Computed values

Within LDA + Kubo-Greenwood on PBEsol geometries, fluorine atoms randomly occupying nickel lattice sites in orthorhombic Ni2Si (Pnma) (6.2 per 100 lattice sites, or 9% of the Ni sites, atoms at rest, averaged over directions) (remark: many defects may have changed form on relaxing) is found to have a residual resistivity of 115 μΩ cm and a residual resistivity per defect concentration of 18 μΩ cm per % of sites.
Within LDA + Kubo-Greenwood on PBEsol geometries, disorder due to antisite defects in tetragonal Al3Ti (I4/mmm) (D022 structure, long-range order parameter 0.00, where 1 is ordered and 0 random, begun with parallel moments, atoms at rest, averaged over directions, two spin channels in parallel) (remark: not checked against measurements; spin mixing could raise it; a cell changed shape, which a film might not allow; relaxed without spin) is found to have a residual resistivity of 113 μΩ cm.